Calculated properties

SiO₂(101) (α-cristobalite, 4.9 single silanols/nm²), loss peak (mostly the umbrella of CH3 bonded to Si) in the infrared difference spectrum (after less before, reacting groups only, field normal to the surface, 20 cm-1 line width) of the step O-SiMe3* + HfCl4 → O-HfCl3* + SiMe3Cl (earlier: SiMe3(NMe2) binds at O-H and loses NMe2 as HNMe2), simulation cell of 1.6 nm²; r²SCAN+rVV10 (remark: not checked against measurements; the product may have lower forms); infrared intensity lost (per cell, as that of one line of the same height) 15 km/mol
amorphous Si₃N₄ surface terminated with 4.3 NH₂ and 4.3 NH groups per nm², loss peak (mostly the N-H stretch of hydrogen-bonded NH bonded to two Si) in the infrared difference spectrum (after less before, reacting groups only, field normal to the surface, 20 cm-1 line width) of the step N-H* + Hf(NMe2)4 → N-Hf(NMe2)3* + HNMe2, simulation cell of 1.2 nm²; r²SCAN+rVV10 (remark: not checked against measurements; one small patch, and a learned potential made the glass; the product may have lower forms); infrared intensity lost (per cell, as that of one line of the same height) 29 km/mol